Simulation summary

Si on C's site near the interface of nitrided SiO2 on the polar faces of 4H-SiC, 3.1 Å into the 4H-SiC from interface 2, the C face, (000-1), of 4H-SiC against nitrided SiO2, at a site bonded to 4 Si; DFT-HSE06 (remark: one site in one model; a metastable level; this method missed its lab check); trap energy ET − EV for the 0/-1 transition, with EV of 4H-SiC: 3.02 eV; 0/-1 transition level below the CBM of 4H-SiC: 0.11 eV; E(0/-1) − EV, with EV of amorphous SiO2: 5.33 eV; E_CBM(a-SiO2) − ε(0/-1): 2.15 eV; trap energy ET − EV for the -1/-2 transition, with EV of 4H-SiC: 2.44 eV; -1/-2 transition level below the CBM of 4H-SiC: 0.70 eV